First-principles data

With r2SCAN, we obtain for In2NbO3 (P-3) a total magnetic moment per atom of 0.00 μB per atom.
With r2SCAN, we obtain for VReOsGe (F-43m) a volumetric mass density of 15.10 g/cm^3, an atomization energy per atom of 6.18 eV per atom and a Fermi-level density of states of 0.277 per eV per atom.